With DFT-r2SCAN, we obtain for LuIrGe [Pnma] a density of 13.70 g/cm^3, an energy above the lowest-energy combination of other phases of -45 meV/atom, an energy of cohesion of 6.13 eV per atom and a density of states at the Fermi level of 0.276 per eV per atom.

Calculations on LaCd2ZnP3 [P6_3/mmc] with r2SCAN+rVV10 yield a density of 5.41 g/cm^3, an energy above the lowest-energy combination of other phases of -1 meV/atom and an energy of cohesion of 3.44 eV per atom.

Calculations on 1T-platinum disulfide with r2SCAN+rVV10 yield a density of 7.68 g/cm^3, an energy above the lowest-energy combination of other phases of -98 meV/atom and an energy of cohesion of 4.54 eV per atom. As measured, it has a density of 7.66 g/cm³ (298 K) and a cohesive energy of 4.25 eV per atom (heats of formation).

Calculations on BeB2O4 [R-3] with DFT-r2SCAN yield a G-modulus of 172 GPa and a modulus of elasticity in tension of 425 GPa.

With DFT-r2SCAN, we obtain for fergusonite lanthanum niobate a B_0 of 102 GPa. Measurements on it find a bulk modulus of 111 GPa.

Calculations on 2H-WTe2 [P63/mmc] with r2SCAN+rVV10 yield a density of 9.46 g/cm^3, an energy above the lowest-energy combination of other phases of 30 meV/atom and an energy of cohesion of 4.55 eV per atom. In experiments on WTe2 (orthorhombic, Pmn21), the density is 9.43 g/cm³ (298 K).

Calculations on HgCd2BeTe4 [Pmn2_1] with r2SCAN+rVV10 yield a formation energy of -0.4 eV per atom.

Calculations on phosphorus [I2_13] with DFT-r2SCAN yield a net magnetization of 0.0 Bohr magnetons per atom.

With r2SCAN, intrinsic part, bands filled at 300 K, we obtain for HfTaSi [P4/mbm] a spin-Hall conductivity (SHC) at the r²SCAN level of -459 ħ/e S/cm and an unconventional spin Hall conductivity (r²SCAN, spin polarisation along the spin flow) of 180 ħ/e S/cm.

With r2SCAN+U, we obtain for the (112) surface of CuTcO4 [I-4] an E_surf of 0.2 J m⁻².

Calculations on Ga5Al3Se12 [R3m] with r2SCAN+rVV10 yield a density of 4.97 g/cm^3, an energy above the lowest-energy combination of other phases of 25 meV/atom and an energy of cohesion of 3.72 eV per atom.

Calculations on the (011) face of Cs6Ta5ReOCl2F32 [P1] with r2SCAN+rVV10 yield an E_surf of 0.2 J m⁻².